Hg2MnReO6 (Fm-3m, No. 225)
functional: optB88-vdW
remark: not the ground state; doubtful: it includes the strain energy of another functional's geometry
mixing energy relative to HgReO3 and HgMnO3 in the Pm-3m structure: -47.67 meV atom⁻¹